Q: What does r2SCAN meta-GGA give for LaPtCu4 (F-43m, no. 216)?
A: The lanthanum 5d density of states at the Fermi energy per eV per lanthanum atom is 1.33, the lanthanum 4f density of states at the Fermi energy per eV per lanthanum atom is 0.086, the platinum 5d density of states at the Fermi energy per eV per platinum atom is 0.18 and the copper 3d density of states at the Fermi energy per eV per copper atom is 0.16.

Q: What does r2SCAN meta-GGA give for Zr2Se2S (Immm, no. 71)?
A: The ρλ product along the least favorable axis is 24.8 ×10⁻¹⁶ Ω m².

Q: What does r2SCAN meta-GGA give for Ag4Au4Ge (I4/mmm, no. 139)?
A: The density of states at the Fermi level is 0.26 per eV per atom.

Task: estimate the r²SCAN+rVV10 result for Cs2Ce2PaS6 (C2/m, no. 12).
Answer: conduction-band density-of-states effective mass 12 mₑ, effective conduction band density of states (300 K) 1e+21 cm⁻³, spacing of the two lowest conduction bands in the spin channel of the CBM 0.00 eV, energy separation to the opposite-spin conduction band minimum 0.26 eV, hole eff. mass 15 mₑ and mh* (DOS) 7.1 mₑ

Q: What does HSE06 hybrid DFT give for LuAgOTe (P4/nmm)?
A: The computed band gap is 1.79 eV.

Q: What does r2SCAN meta-GGA give for LaPd2 (Cmcm, no. 63)?
A: The cell volume per atom is 21.2 A^3/atom.

Task: estimate the r²SCAN+rVV10 result for CsCuUS4 (P2_1/m, no. 11).
Answer: enthalpy of formation -1.23 eV per atom

Task: estimate the r2SCAN meta-GGA result for Sn5As4S (I4/mmm, no. 139).
Answer: density of states at the Fermi level 0.39 per eV per atom

Task: estimate the r2SCAN meta-GGA result for Hf4NiCu (P4/mmm).
Answer: hafnium 5d density of states at the Fermi energy per eV per hafnium atom 0.57, nickel 3d density of states at the Fermi energy per eV per nickel atom 0.67 and copper 3d density of states at the Fermi energy per eV per copper atom 0.10

Q: What does r2SCAN meta-GGA give for hilgardite-type Eu2B5O9Br?
A: The mean Bader basin volume V_Bader of Eu is 19.0 Å^3, the mean Bader basin volume V_Bader of B is 1.3 Å^3, the mean Bader basin volume V_Bader of O is 14.1 Å^3 and the mean Bader basin volume V_Bader of Br is 36.3 Å^3.

Q: What does r²SCAN shifted to the HSE06 gap give for CsAcPtO3 (C2/m, no. 12)?
A: The index of refraction at 589 nm for light polarized 3° from the c-axis is 2.14, the refractive index at 589 nm nearly normal to the bc plane is 2.27 and the n (E ∥ b, λ = 589 nm) is 2.43.

Task: estimate the r2SCAN meta-GGA result for YFe7Co5 (Imm2, no. 44).
Answer: magnetic moment 2.12 Bohr magnetons per atom

Task: estimate the r2SCAN meta-GGA result for Sr2Ge3Si (Fmmm, no. 69).
Answer: 450 nm reflectance 43 %, 550 nm reflectance 41 %, 633 nm reflectance 45 % and 650 nm reflectance 46 %

Task: estimate the r2SCAN meta-GGA result for Pd3Au2Sn2 (C2/m).
Answer: mean imaginary part of the interband dielectric function from 800 to 2500 nm 35

Task: estimate the HSE06 hybrid DFT result for La2Te4SeS (Amm2).
Answer: computed band gap 0.00 eV

Task: estimate the r2SCAN meta-GGA result for LiAcPu2N4 (Cmcm, no. 63).
Answer: enthalpy of formation -1.37 eV per atom

Task: estimate the r2SCAN meta-GGA result for Y4PdPt3 (Pmm2, no. 25).
Answer: free-carrier plasma frequency 4.49 eV, RMS Fermi velocity 5.15 ×10⁵ m/s, bulk resistivity × electron mean free path 13.5 ×10⁻¹⁶ Ω m², min. plasma freq. 3.14 eV, maximum plasma energy ħω_p 5.32 eV and best-axis ρλ 9.85 ×10⁻¹⁶ Ω m²

Task: estimate the r2SCAN meta-GGA result for AgCO2N6 (P2/c, no. 13).
Answer: enthalpy of formation 0.35 eV per atom

Q: What does r2SCAN meta-GGA give for La2YZn2Ga2 (R-3m, no. 166)?
A: The mean Bader basin volume V_Bader of La is 26.4 Å^3, the mean Bader basin volume V_Bader of Y is 16.9 Å^3, the mean Bader basin volume V_Bader of Zn is 20.4 Å^3 and the mean Bader basin volume V_Bader of Ga is 23.7 Å^3.

Q: What does r2SCAN meta-GGA give for ZrAu4 (I4/m, no. 87)?
A: The Zr 4d orbital occupancy per atom is 3.2, the barycentre of the filled part of the Zr 4d band referenced to the Fermi energy is -3.52 eV, the Au 5d orbital occupancy per atom is 9.6 and the barycentre of the filled part of the Au 5d band referenced to the Fermi energy is -5.37 eV.

Task: estimate the r2SCAN meta-GGA result for Ba6Ag16N (Im-3m, no. 229).
Answer: absorptive part of the interband relative permittivity at 3 eV 5.4 and absorptive part of the interband relative permittivity at 5 eV 5.5

Task: estimate the r2SCAN meta-GGA result for YPt2GaSi (P4/nmm, no. 129).
Answer: volume-normalised absorption cross-section of a small spherical particle in water over 400–700 nm 24 μm²/μm³ and volume-normalised absorption cross-section of a small spherical particle in water over 700–1350 nm 6.9 μm²/μm³

Task: estimate the r2SCAN meta-GGA result for LiZrSe2 (P-3m1, no. 164).
Answer: unscreened Drude ħω_p 4.01 eV, minimum unscreened plasma energy over polarizations 1.69 eV, lowest plasmon frequency 1.59 eV, interband absorption onset energy 0.58 eV, optical transparency window width ΔE above the plasmon 0.28 eV and solar-weighted absorptance of an optically thick sample 62 %

Task: estimate the r²SCAN+U result for ThPuBr6 (R-3, no. 148).
Answer: magnetic moment 0.75 Bohr magnetons per atom

Q: What does r2SCAN meta-GGA give for L10 VRh?
A: The electric field gradient (EFG) Vzz at vanadium nuclei is 1.09 ×10²¹ V/m², the asymmetry parameter of the electric field gradient at V is 0.00, the V quadrupolar coupling magnitude is 1.38 MHz, the highest V NQR frequency is 0.295 MHz, the electric field gradient (EFG) Vzz at rhodium nuclei is 5.08 ×10²¹ V/m² and the asymmetry parameter of the electric field gradient at Rh is 0.00.

Q: What does GW (G0W0 from r²SCAN) give for K2ZnO2 (Ibam)?
A: The computed direct band gap is 4.49 eV, the quasiparticle weight at the valence band maximum is 0.76, the QP weight at the CBM is 0.84, the computed energy gap including spin-orbit interaction is 4.49 eV and the computed spin-orbit-corrected direct band-gap energy is 4.49 eV.

Q: What does r2SCAN meta-GGA give for YRh4CuSn2 (R-3m, no. 166)?
A: The 450 nm reflectance is 46 %, the 550 nm reflectance is 50 %, the 633 nm reflectance is 48 % and the 650 nm reflectance is 48 %.

Q: What does r2SCAN meta-GGA give for Ca3RhN3 (P6_3/m, no. 176)?
A: The Rh 4d orbital occupancy per atom is 7.5, the barycentre of the filled part of the Rh 4d band referenced to the Fermi energy is -3.87 eV, the N 2p orbital occupancy per atom is 4.5 and the barycentre of the filled part of the N 2p band referenced to the Fermi energy is -3.19 eV.

Task: estimate the r2SCAN meta-GGA result for Sr2AuGa3Al4 (P-4m2, no. 115).
Answer: absorptive part of the interband relative permittivity at 0.5 eV 42, absorptive part of the interband relative permittivity at 0.75 eV 25, absorptive part of the interband relative permittivity at 1 eV 22, absorptive part of the interband relative permittivity at 1.25 eV 22, absorptive part of the interband relative permittivity at 1.5 eV 22 and absorptive part of the interband relative permittivity at 2 eV 27

Q: What does r2SCAN meta-GGA give for Li2PtP2 (P4/mbm)?
A: The computed band gap is 0.00 eV.

Q: What does r²SCAN+rVV10 shifted to the HSE06 gap give for Cs2KAgO2 (Pnnm, no. 58)?
A: The refractive index along the a axis at 589 nm is 1.99, the n (E ∥ b, λ = 589 nm) is 2.03 and the n (E ∥ c, λ = 589 nm) is 2.00.

Task: estimate the r²SCAN+U result for CaCrP2O7 (P-1, no. 2).
Answer: mh* at 21° from [1−11] 31 mₑ